DFT results

LDA predicts that the (1 0 0) face of tetragonal Sr2MgWO6 (film thickness 5.5 Å) has an EA of 2.5 eV.
MACE-MPA-0 (machine-learned potential) gives the (1 0 0) face of Sr4CuCoN4 (C2/m, no. 12) (film thickness 6.2 Å) a surface energy γ of 0.6 J/m².
r²SCAN gives the (1 1 0) face of AlSb (F-43m, no. 216) (film thickness 6.6 Å) an EA of 4.9 eV. When the (110) surface of AlSb (F-43m) is measured, the electron affinity is 3.65 eV (single crystal, (110) face, photoelectric threshold minus gap).
PBE+D3(BJ) predicts that the neutral v_Mo defect (site 3 of 3) in WMo3S8 (Pmm2, no. 25) (24-atom simulation cell, with respect to the elemental phases) has a formation energy of 6.9 eV.
PBE+D3(BJ) gives the neutral v_S defect (next to 1 Mo and 2 Ti) in TiMo2ReS8 (Pmm2, no. 25) (24-atom simulation cell, with respect to the elemental phases) a formation energy of 2.6 eV.
RPBE gives Li6La2C2SeS (Cm) a calculated band gap of 1.7 eV.
GGA-PBEsol gives Ti2MoWFe8 (P3m1, no. 156) (remark: doubtful) a DOS within ~0.4 eV of EF of 1.317 states/eV per atom, a spin polarization near the Fermi level of 1.88 % and a maximum atom-resolved spin moment of 0.789 μB.
GGA-PBE gives the (1 0 0) face of FeSeS (Pmn21, no. 31) (film thickness 6.9 Å) (remark: doubtful: it includes the strain energy of another functional's geometry) a surface energy γ of 1.2 J/m².
GGA-PBE predicts that the (11-20) face of AlGaN2 (P3m1, no. 156) (film thickness 4.7 Å) has a VBM depth below vacuum of 5.5 eV.
GGA-PBE gives the (1 0 0) face of α-PbO2-type SnO2 (Pbcn, no. 60) (film thickness 4.8 Å) an EA of 6.5 eV. Experiment gives SnO2 (P42/mnm) an electron affinity of 5 eV.
r²SCAN predicts that the (1 1 0) face of HfSi2C3 (Cmc21, no. 36) (film thickness 14.9 Å) has a mean nearest-neighbour distance of 1.902 Å, a z_max − z_min of the slab's atomic positions of 13.39 Å and a min. internuclear distance of 1.777 Å.
PBE0@PBE predicts that the (111) surface of cubic SrF2 (Fm-3m) (10.0 Å film) has a calculated band gap of 9.2 eV.
EAM (force field) gives the (10-10) face of MgAl (R-3m, no. 166) (film thickness 8.8 Å) a surface energy γ of 0.7 J/m².
GGA-PBEsol gives the (010) surface of SnGeTe2 (Cm) (4.3 Å film) a surface energy γ of 0.3 J/m².
GGA-PBEsol gives a (10-10) film of NiTe2 (about 10 Å thick, with Cl for the outermost Te) a WF of 5.5 eV.
PBE+rVV10L predicts that In4AlGa3S4Se4 (Pm, no. 6) (remark: doubtful: it includes the strain energy of another functional's geometry) has a formation energy from the elements of -0.6 eV atom⁻¹.